When an O atom (bonded to 1 In and 3 Zn at 1.93 to 2.22 Å) in low-density amorphous InGaZnO₄ (5.53 g/cm³) (defect-free, quenched sample 7) is calculated with HSE06 on r²SCAN geometries (remark: such values missed their lab check; a learned potential made the glass), the C_Q(¹⁷O) is 1.65 MHz.